DFT results

boron nitride (space group Fmm2), (010) biaxial strain, ε = +1% by rev-vdW-DF2 => distance from nitrogen to the furthest atom in its first coordination sphere 1.465 Å, strain perpendicular to the (010) plane 0.073 %